Compound & Method & Remark & Result \\
\hline
Fm-3m Mg2Ge(111) on Fd-3m Si(111) & r2SCAN+rVV10 with HSE06 band edges & - & E$_v$(Mg$_2$Ge) - E$_v$(Si) 0.23 eV; E$_c$(Mg$_2$Ge) - E$_c$(Si) -0.46 eV \\
molybdenum dioxide (100) (P2$_1$/c)/K$_2$PtS$_2$ (013) (Immm) interface & r2SCAN+rVV10 with HSE06 band edges & this method failed a lab check: a barrier's change between two metals on one substrate & n-type barrier height 1.47 eV; p-type barrier height 0.94 eV \\